formula & symmetry & system & functional & remark & surface energy [J/m^2] \\
\hline
CaPbS$_2$ & R$\bar{3}$m, #166 & (11$\bar{2}$0) face, 4.1 Å thick layer & DFT (PBEsol) & - & 0.46 \\
B20 MnSi & - & (001) face, 6.8 Å thick layer & DFT (PBEsol) & doubtful: it includes the strain energy of another functional's geometry & 2.55 \\